DFT results

3C-SiC in F-43m, Mn on C's site, charge +1, 2 unpaired electrons, Mn relaxed off the site, like an interstitial beside a vacancy
functional: r2SCAN
distance from Mn to Si (the 3 nearest Si among the neighbors of Mn and of its starting site): 2.14 Å
stretching force constant between Mn and Si (the 3 nearest Si among the neighbors of Mn and of its starting site): 14.5 eV/Å²
distance from Mn to C (the 3 nearest C among the neighbors of Mn and of its starting site): 2.30 Å
stretching force constant between Mn and C (the 3 nearest C among the neighbors of Mn and of its starting site): 2.3 eV/Å²
distance from Mn to Si (the 4th nearest Si among the neighbors of Mn and of its starting site): 2.73 Å
stretching force constant between Mn and Si (the 4th nearest Si among the neighbors of Mn and of its starting site): -0.8 eV/Å²

c-silicon, Mn substitutional (MnSi), neutral, 3 unpaired electrons
functional: PBEsol
remark: rough, as its electronic state depends on the k-points
distance from Mn to Si (the 3 nearest Si): 2.36 Å
distance from Mn to Si (the 4th nearest Si): 2.37 Å